Q: What does RPBE//rev-vdW-DF2 give for Ni(CH3C(O)CHC(CH2)O) adsorbed on Al-terminated Ni2Al3(10-11) (remark: the same calculation in rev-vdW-DF2 missed its lab check)?
A: The formation energy (against Ni(s), CH4(g), H2O(g) and H2(g)) is 4.70 eV.

Q: What does rev-vdW-DF2 give for W_2/Si(100)-(2×1) with each dimer capped by one OH and one H, all OH groups lying along one side of the row (most stable structure found, including reactions with the surface) (remark: the same calculation in r2SCAN+rVV10 missed its lab check; an atom lies within the surface; the lowest form lies wholly beneath the top layer; it reacts with the surface, and a lower structure may well be missing)?
A: The energy per atom relative to the bulk metal is 2.91 eV.

Task: estimate the G0W0@ωB97X-D3(BJ)//ωB97X-D3(BJ) result for gaseous TaCl3I (name: trichloroiodotantalum) (remark: not checked against measurements).
Answer: binding energy of occupied level 1 (counted from the highest, with levels of like energy grouped) 7.3 eV, binding energy of occupied level 2 (counted from the highest, with levels of like energy grouped) 10.4 eV, binding energy of occupied level 3 (counted from the highest, with levels of like energy grouped) 10.7 eV, binding energy of occupied level 4 (counted from the highest, with levels of like energy grouped) 11.8 eV, binding energy of occupied level 5 (counted from the highest, with levels of like energy grouped) 12.0 eV and binding energy of occupied level 6 (counted from the highest, with levels of like energy grouped) 12.5 eV

Task: estimate the one-shot HSE06 on r²SCAN+rVV10 orbitals and geometries result for a freestanding (110)-oriented rutile SnO$_2$ (P42/mnm) film 6 cation layers thick (bare 2×1 supercell of 43 Å² with 1 Ge substituting for Sn, dopants at mid-film) (remark: not checked against measurements; the k-mesh can miss a band edge).
Answer: ionisation energy (face with the higher vacuum level) 8.68 eV, ionisation energy (face with the lower vacuum level) 8.61 eV, electron affinity (face with the higher vacuum level) 6.32 eV, electron affinity (face with the lower vacuum level) 6.25 eV and computed band gap (counting any surface states) 2.36 eV

Task: estimate the HSE06 on r²SCAN geometries result for zinc interstitial at the Al-core 30-degree Shockley partial in aluminium antimonide (AlSb) (space group No. 216) (Burgers vector 1/6⟨112⟩, line along ⟨110⟩, glide plane (111), core structure: glide set, with its core atoms paired along the line, one defect per 17.5 Å of line) (remark: the same calculation in r2SCAN missed its lab check in Si).
Answer: binding energy to the dislocation (positive if they attract, charge 0) 0.54 eV and binding energy to the dislocation (positive if they attract, charge +2) 1.18 eV

Q: What does HSE give for an O vacancy in amorphous In-Si-Zn oxide (In:Si:Zn = 3:1:2) (mean over 3 sites with 3 In around the O site, Fermi level at the conduction band minimum, against ½O2) (remark: a learned potential made the glass; not checked against measurements)?
A: The formation energy (charge +2) is 2.98 eV.

Task: estimate the r²SCAN result for the aluminum-silicon pair (Al$_{Hf}$–Si$_{Hf}$) in hafnium dioxide (HfO$_2$) (space group No. 29) (charge -1, C1 symmetry, local vibrational mode: the 3rd highest of 3) (remark: its lab check passed, but had no case like this; may lie within the host's longitudinal optical band).
Answer: harmonic wavenumber 833 cm-1, harmonic wavenumber (³⁰Si in place of ²⁸Si at the defect's Si) 822 cm-1 and harmonic wavenumber (¹⁸O in place of ¹⁶O at an O 1.67 Å from the defect's Si) 820 cm-1

Q: What does r²SCAN+rVV10 give for a slab of hexagonal wurtzite Al$_{0.86}$B$_{0.14}$N(0001) in contact on both sides with the N-terminated surface of short-circuited WN(0001) electrodes (8 cation monolayers, ordered supercell with zigzag chains of the less abundant cation, NiAs-type WN strained to match the film in-plane, atomically abrupt single-domain model, layers indexed from the P-tail interface) (remark: not checked against measurements; the electrode is strained by up to 5.5%; an electrode reconstructed)?
A: The density of states at the Fermi level in cation plane 7 is 0.0039 per eV per cation and the density of states at the Fermi level in cation plane 8 is 0.0040 per eV per cation.

Q: What does LDA + Kubo-Greenwood on PBEsol geometries give for C atoms randomly occupying interstitial sites in titanium monosilicide (TiSi) (space group No. 62) (6.2 defects per 100 lattice sites, static lattice, directionally averaged) (remark: not checked against measurements; may be somewhat high, as the method gives the perfect crystal a resistivity too; the host has few or slow carriers, so it may be off severalfold; the interstitials may not be on their most stable site)?
A: The residual resistivity is 130 μΩ cm and the residual resistivity per defect concentration is 21 μΩ cm per % of sites.

Q: What does r²SCAN+rVV10 give for the reaction Ti-O + HCl → Ti-Cl + H-O of one molecule with one Ti-O bond in non-crystalline SrTiO$_3$ (typical 2.12 Å Ti–O bond, attacked Ti bonded to 5 O, leaving O to 2 Ti and 2 Sr at angles 97°, 100°, 134° to the bond, in the product) (remark: a learned potential made the glass; other bonds change too; the molecule falls apart with no barrier)?
A: The distance from the attacked Ti to the leaving O is 2.84 Å, the distance from the attacked Ti to the molecule's Cl is 2.39 Å, the distance from the molecule's Cl to the transferred H is 3.43 Å and the distance from the leaving O to the transferred H is 0.98 Å.

Task: estimate the r²SCAN with HSE06 band edges result for an yttrium dopant on a zirconium site (Y$_{Zr}$) in ordered Hf$_{0.5}$Zr$_{0.5}$O$_2$ (space group No. 4) (chemically ordered alloy, growth conditions giving the lowest formation energy, Δμ(Y) = -8.3 eV, Δμ(Zr) = -9.04 eV with respect to elemental Y and Zr) (remark: not checked against measurements).
Answer: formation energy with Fermi level at valence band top (charge +1) 1.13 eV

Q: What does DD-PBE0 on HSE06 geometries give for an yttrium dopant on a hafnium site (Y$_{Hf}$) in hafnon (hafnium orthosilicate) (charge 0, spin 1/2, about C1 symmetry, nucleus: O with 1 Si at 1.66 Å and 2 Hf at 2.20 to 2.28 Å, 2.31 Å from the atom with the most spin) (remark: the defect's images may have set the spin's place)?
A: The isotropic ¹⁷O hyperfine coupling a is -51.2 MHz, the axial ¹⁷O hyperfine coupling b (A∥ = a + 2b) is -54.7 MHz, the quadrupole coupling eQVzz/h of ¹⁷O is 4.15 MHz and the net spin on the atom (in its Voronoi cell) is 0.327 electrons.

Q: What does r²SCAN on HSE06 geometries give for Hf on Al's site next to S on N's site in wurtzite AlN (space group P63mc) (charge +1, spin 1/2, about Cs symmetry, nucleus: N with 3 Al at 1.86 to 1.88 Å and 1 Hf at 2.11 Å, 2.11 Å from the atom with the most spin)?
A: The quadrupole coupling eQVzz/h of ¹⁴N is -0.66 MHz and the net spin on the atom (in its Voronoi cell) is 0.054 electrons.

Q: What does harmonic transition-state theory on rev-vdW-DF2 give for the reaction Ir(CH2CHCH2)(CO)3* → Ir(CH2CCH2)(CO)3* + H* on Ir(211) precovered with 7.7 CO per nm² (1.82 nm² cell) (remark: this method missed its lab check on clean surfaces' barriers; may be too fast, as any rise to the separated fragments isn't counted)?
A: The log10 of the reaction probability per collision from the gas (300 °C, if the layer doesn't block it) is 0.0.

Q: What does RPBE//r²SCAN+rVV10 give for the etch step (*Si)3CH + Cl(g) → (*Si)3C• + HCl(g) (Cl• taking H) on 4H-SiC(000-1) slab whose top C atoms each carry one H (cell area 0.98 nm²) (remark: r2SCAN+rVV10 missed its lab check on barriers; no saddle was found; on the hexagonally stacked one of this polytype's two terraces; semilocal DFT tends to lower or remove radicals' barriers; the gas has taken charge in one state, which semilocal DFT tends to put too low)?
A: The activation barrier (from the adsorbed state) is 0.81 eV.

Task: estimate the r²SCAN result for substitutional carbon (C_O) with additional hydrogen near the a-HfO$_2$/a-InGa$_3$Zn$_2$O$_8$ heterointerface (1.9 Å into the a-InGa$_3$Zn$_2$O$_8$ from interface 1) (remark: one site in one model; includes a wider rearrangement of the stack; not checked against measurements).
Answer: binding energy (positive if bound) relative to a free H atom (charge +1 before and after) 3.79 eV, binding energy (positive if bound) relative to a free H atom (charge 0 before and after) 2.68 eV and binding energy (positive if bound) relative to a free H atom (charge -1 before and after) 4.43 eV